| Crystal | Symmetry | System | Functional | Remark | Result |
|---|---|---|---|---|---|
| hydroxylated α-cristobalite SiO₂(101) with 4.9 single silanols per nm² | - | reaction O-AlMe(OiPr)* + NH3 → O-Al(NH2)(OiPr)* + CH4 (co-reactant's ligand exchange; following O-H* + AlMe2(OiPr) → O-AlMe(OiPr)* + CH4; the grafted Al is bonded to one O and one OH of the surface), 1.63 nm² cell | transition-state theory on ωB97M-V//r²SCAN+rVV10 with a CCSD(T) cluster correction | r2SCAN+rVV10 missed its lab check on barriers | log10 k (s⁻¹) for barrier crossing from the adsorbed state, 300 °C -1.7; log10 k (s⁻¹) for barrier crossing from the adsorbed state, 400 °C 0.5 |
| low-density a-InGaZnO₄ model with ρ = 5.53 g·cm⁻³ | - | O atom (neighbours Ga at 1.94 Å (which has 4 O), Zn at 2.04 Å (4 O), In at 2.26 Å (4 O), In at 2.32 Å (6 O); 2.91 Å from the defect) at an O vacancy holding one H (charge +1; as H on metal; the missing O was bonded to 2 In and 1 Zn; nearest metals In at 1.9 Å, In at 2.0 Å, In at 3.2 Å, Zn at 3.4 Å and In at 3.4 Å) | r²SCAN | such values missed their lab check; a learned potential made the glass; includes a lasting rearrangement of the glass; the sign means little, as η is near 1 | NQCC C_Q for ¹⁷O -3.32 MHz; quadrupolar asymmetry parameter η_Q 1 |
| uncovered, distorted (100) face of TaN in its cubic phase | - | Hf atom (bonded to 4 Cl, and to N of the surface) of intact adsorbed HfCl4, coverage 0.65 per nm² | RPBE ΔSCF on r²SCAN+rVV10 geometries | its lab check passed, but had no case like this; the thin slab distorts; the surface is metastable, as it has a lower form; the slab is probably too thin, so it may be 0.4 eV off; its calibration, in a metal, may not carry over; less sure for a transition metal in a compound | Hf 4f7/2 core-electron binding energy (CEBE) from E_F on a scale anchored to one measured line 15.52 eV |
| reaction Ti(CH₃)Cl₃* + SiI₃* → Ti(CH₃)Cl₂* + SiClI₃* on the Si-terminated C54-TiSi₂(111) surface | - | - | rev-vdW-DF2 | this method puts whole depositions too far uphill; a pose that displaces a surface atom is lower | ΔE of reaction with adsorbates at infinite separation 1.20 eV |
| reaction Rh(cod)(Cp)* + O* → Rh(cod)* + cyclo[CH(O)CHCHCHCH]* on Rh(111) precovered with 5.1 O per nm² | - | 1.57 nm² cell, cod: 1,5-cyclooctadiene | rev-vdW-DF2 | this method missed its lab check on clean surfaces' barriers; the path may rise further; only an estimate, as no saddle converged | transition-state energy relative to the separately adsorbed reactants 1.19 eV |
| zinc blende ZnTe | - | tellurium-site arsenic (AsTe) | r²SCAN+rVV10 with HSE06 band edges | this method missed its lab check | upper limit of the stable charge-state range 0.00 e; q_min (lowest stable charge state) -1 e |
| cubic Y2O3 | Ia-3 | Al on Y's site next to interstitial H, charge +1, C1 symmetry | PBEsol at r²SCAN's lattice | the structure may be metastable in r2SCAN | d(H–O) at the defect 1.006 Å; H...O separation between the hydrogen of the defect and the closest acceptor it points towards 1.774 Å; average Al–O bond length over 4 bonds to the defect Al 1.855 Å |
| amorphous Al2O3 with 7.2 OH per nm² | - | reaction O-H* + MoO2Cl2 → O-MoO2Cl* + HCl at a full inhibitor layer of iodoethane (bound by EtI + H* → C2H5* + HI; 4.5 per nm²), 1.11 nm² cell | r²SCAN+rVV10 | an unconfirmed saddle; one patch of a glass that a learned potential made; the slab has a lower form | TS bond length of the reacting H–Cl pair 1.56 Å; TS bond length of the reacting Mo–O pair 2.30 Å; TS bond length of the reacting O–H pair 1.20 Å; TS bond length of the reacting Mo–Cl pair 3.07 Å |
| clean Ru(0001) | - | reaction HfCl4 → HfCl3* + Cl* at a full inhibitor layer of HCOOH (bound by HCOOH → CHO2* + ½ H2; 7.6 per nm²), 1.57 nm² cell, gas at 10 Pa | transition-state theory on r²SCAN+rVV10 | not checked against measurements; from a constrained structure, not a true saddle; the inhibitors move aside, over an unknown barrier; with estimated vibrations | log10 of the forward prefactor in s⁻¹ at 250 °C, with the adsorbed state as the initial state 13.1; decadic logarithm of the rate coefficient in s⁻¹ for reaction out of the adsorbed state at 250 °C -0.2 |
| SiH₄ on clean GaP(110) | - | coverage 0.80 per nm², intact | ωB97M-V//r²SCAN+rVV10 | the same calculation in r2SCAN+rVV10 missed its lab check | E_ad (negative values indicate attraction to the surface) -0.41 eV |
| gas-phase reaction CH3N(CH3)CHCH2 → CH3NCHCH2 + CH3 | - | - | a collision-limit estimate on ωB97M(2)//PBE0-D3(BJ) with Lindemann falloff | not checked against measurements | log10 of an upper bound on the rate constant in s⁻¹ at 300 °C, in 100 Pa of N₂ -8.2 |
| loss of one Br atom from adsorbed TiBr₂ to the N/Ti-terminated TiN(100) surface, leaving TiBr* and Br* | - | - | harmonic transition-state theory on rev-vdW-DF2 | this method missed its lab check on barriers | lg(k_fwd/s⁻¹) at 200 °C -2.6; lg(k_fwd/s⁻¹) at 300 °C 0.1; lg(k_fwd/s⁻¹) at 400 °C 2.0; log10 of the reverse rate constant in s⁻¹ at 300 °C, per site at unit coverages 11.4 |
| gaseous GeMeF3 | - | name: trifluoro(methyl)germane | binary-encounter-Bethe (BEB) theory on Hartree-Fock orbitals with an ωB97M-V threshold | not checked against measurements | peak electron-impact TICS 7.64 Å²; electron kinetic energy at the ionisation cross-section peak (E_peak) 104 eV |
| Y₃Ag₃Ga₈ | #71 | r2SCAN structure, axes a < b < c | r²SCAN | - | ballistic-limit conductance per cross-sectional area, current crossing the (001) plane 0.235 ×10¹⁵ S/m²; ballistic-limit conductance per cross-sectional area, current crossing the (100) plane 0.253 ×10¹⁵ S/m²; ballistic-limit conductance per cross-sectional area, current crossing the (010) plane 0.169 ×10¹⁵ S/m²; ballistic-limit conductance per cross-sectional area, current crossing the (110) plane 0.243 ×10¹⁵ S/m²; ballistic-limit conductance per cross-sectional area, current crossing the (101) plane 0.250 ×10¹⁵ S/m²; ballistic-limit conductance per cross-sectional area, current crossing the (011) plane 0.209 ×10¹⁵ S/m² |
| B4 ZnO | - | oxygen-site selenium (SeO), neutral, 1e20 defects/cm³ | HSE06 (partly with r²SCAN force constants) + T-matrix and Boltzmann transport | the same calculation in r2SCAN missed its lab check | in-plane (⊥ c) lattice thermal conductivity at 300 K 34.3 W m-1 K-1; phonon thermal conductivity parallel to the c-axis at T = 300 K 36.3 W m-1 K-1 |
| fluorinated β-Ga₂O₃(010) with 11.6×10¹⁴ F/cm² | - | reaction GaH* + F* + H2(g) → GaH2* + HF(g) at a top Ga atom (originally bonded to 3 F and 2 O), 1.37 nm² cell | r²SCAN+rVV10 | not checked against measurements; a state may be metastable; the surface is metastable, as it has a lower form | reaction energy of ligand uptake 1.59 eV |
| amorphous InGaZnO_x (In/Ga/Zn molar ratio 1/3/6) | - | Zn atom (neighbours O at 1.88, 1.91, 2.04 and 2.12 Å; nearest metal Zn at 2.80 Å; 2.62 Å from the defect) at an O vacancy (charge +1; the missing O was bonded to 1 Ga and 2 Zn; nearest metals Ga at 1.6 Å, Zn at 1.7 Å, Zn at 2.6 Å, Ga at 3.0 Å and Zn at 3.7 Å) | LAK on r²SCAN geometries | a learned potential made the glass; this form is never the stable one in HSE06 | l = 0 component of the spin population in the atom's PAW augmentation sphere -0.002 electrons; p-projected spin density integrated over the atomic PAW sphere -0.002 electrons; d-projected spin population within the atomic PAW sphere 0.001 electrons |
| fcc Cu(111) / ≈5 Å melt-quenched a-TiN / fcc Cu(111) | - | the lowest in energy of 3 small samples, listed from the bottom up, close-packed rows parallel, the two leads aligned | GGA-PBEsol | the same calculation in r2SCAN missed its lab check; a learned potential made the glass; the film has reacted with the leads | minimum rigid work of separation over all cuts 1.89 J/m²; work of separation with relaxation, at the weakest rigid cut 1.52 J/m²; rigid W_sep at the lower Cu/TiN interface 2.87 J/m²; rigid W_sep of the interface between TiN and upper Cu 1.89 J/m² |
| bare monoclinic WO3(001) | - | ordered monolayer of the sulfonic acid C6H6O3S (R-SO3H → RSO3* + H*, R = phenyl, H* on a surface anion), 1.84 molecules per nm², 1 per cell | r²SCAN+rVV10 on rev-vdW-DF2 geometries | not checked against measurements; protons moved, so the layer isn't quite the equation's product | grafting energy per molecule from the vapour onto the ungrafted surface (favourable when negative) -1.56 eV |
| OSiO* → SiO* + O* on the Si-terminated Mo₃Si(110) surface | - | - | harmonic transition-state theory on r²SCAN+rVV10//rev-vdW-DF2 | the same calculation in rev-vdW-DF2 missed its lab check on barriers | lg(k_fwd/s⁻¹) at 200 °C 2.2; lg(k_fwd/s⁻¹) at 300 °C 4.1; lg(k_fwd/s⁻¹) at 400 °C 5.4; log10 of the reverse rate constant in s⁻¹ at 300 °C, per site at unit coverages 8.5 |
| one zinc atom on a free-standing graphene sheet with a double-vacancy defect | - | - | RPBE on r²SCAN+rVV10 geometries | not checked against measurements | energy barrier for passing through the monolayer from its lowest-energy site 2.48 eV |
| the aqueous cleavage of the Ge-O bond of GeH3-OH by HF with H3O⁺ | - | 3 further explicit waters, etchant at 1 mol/L, its parts already together, associative path | ωB97M-V/C-PCM//B3LYP-D4 | this method missed its lab check; the change with temperature is unreliable; rough, as its top isn't a saddle | common logarithm of the transition-state theory (TST) rate per bond per second with 1 molar pre-associated etchant at 80 °C 8.6 |
| molybdenite (MoS₂) | #194 | sulfur-site tin (SnS) | HSE | - | upper limit of the stable charge-state range 0.00 e; q_min (lowest stable charge state) -2 e |
| GaAs | F-43m | in shear on (111) along [11-2], other stresses relaxed | r²SCAN | - | ΔV/V_0 at shear strain γ = 42% -4.6 %; ΔV/V_0 at shear strain γ = 45.5% -5.5 % |